Simulation summary

| formula | symmetry | system | theory | remark | result | observed |
|---|---|---|---|---|---|---|
| monoclinic InSc5N6 | P2/m | O atom occupying a N lattice site (site 3 of 4), 1 in every 12 substituted | DFT-PBEsol | doubtful: it includes the strain energy of another functional's geometry | ΔE_sub -2.63 eV | - |
| orthorhombic NiPdGe | Amm2 | (010) surface, 16.6 Å thick film | MACE-MPA-0 (machine-learned potential) | - | surface energy σ 1.43 J m⁻² | - |
| tetragonal AlKF4 | I-4m2 | (100) surface, 7.3 Å thick film | HSE06@PBE | - | ionization potential 10.93 eV | - |
| alpha-Ga2O3 | R-3c | - | DFT-PBE | - | calculated VBM–CBM gap 2.41 eV | band gap = 5.1 eV (α, corundum) |
| tetragonal CuNiCoMo | I-4m2 | (100) surface, 3.6 Å thick film | DFT-PBE | - | average DOS within approximately ±0.2 eV of the Fermi level 0.734 states/eV per atom | - |
| cubic ZnMn | Pm-3m | (110) surface, 4.2 Å thick film | DFT (LDA) | - | magnetization M 1.57 μ_B/atom | - |
| hexagonal MoSeTe | P-6m2 | Nb atom occupying a Mo lattice site (next to 6 Se), 1 in every 8 substituted | DFT-HSE06 | - | calculated widest gap in the density of states around EF 0.644 eV; calculated highest occupied to lowest unoccupied eigenvalue gap 0.000 eV | - |
| orthorhombic ordered Ga0.6Al0.4Sb | Imm2 | (100) surface, 4.3 Å thick film | DFT-PBEsol | - | calculated minimum direct band gap 1.245 eV | Ga0.6Al0.4Sb (alloy, F-43m): band gap = 1.16 eV (300 K, cast ingot, p-type 8.6e17 to 2.8e18 cm-3, optical) |
| Cs2PtC2 | P-3m1 | Cu substituting for Pt, 1 in 6 | LAK | doubtful | total spin magnetic moment of the cell 0.996 μ_B | - |
| monoclinic ordered YSc0.5Ga0.5N2 | Cm | - | DFT-PBEsol | doubtful | static dielectric constant ε0 60.5 | - |
| W2Se3S | - | sheet | DFT-PBEsol | doubtful | E_vac − E_CBM 3.43 eV | - |
| orthorhombic ordered TaW0.5Mo0.5S4 | Pmm2 | neutral Ta vacancy (site 2 of 2), 24-atom host supercell | PBE+D3(BJ) | - | average outward breathing displacement of the defect's nearest neighbours 0.032 angstrom; largest displacement magnitude among host-lattice atoms 0.082 angstrom | - |
| SnSi5C6 | P3m1 | neutral Sn-on-Si antisite (site 1 of 5), 48-atom cell | DFT-PBEsol | - | average outward breathing displacement of the defect's nearest neighbours 0.174 angstrom; largest displacement magnitude among host-lattice atoms 0.228 angstrom | - |
| rhombohedral SnPbSSe | R3m | (11-20) surface, 6.4 Å thick film | HSE06@PBE | - | calculated VBM–CBM gap 0.84 eV | - |
| orthorhombic Pb2MoZrHf2 | Immm | (001) surface, 22.7 Å thick film | DFT-PBE | doubtful: it includes the strain energy of another functional's geometry | surface energy σ 0.52 J m⁻² | - |
| c-BN | - | (110) surface, 9.0 Å thick film | PET-OMat-S (machine-learned potential) | - | surface energy σ 2.80 J m⁻² | - |